When hydrogen in rhodium with 100 ppm of iridium at 170°C is calculated with DFT (PBE), the migration barrier ΔEm is 0.480 eV and the binding energy of the trap is -0.0126 eV.
We ran DFT (PBE) on H in Pd (1000 ppm vacancies, 100°C) and found that its migration barrier ΔEm is 0.251 eV and its binding energy of the trap is 0.150 eV.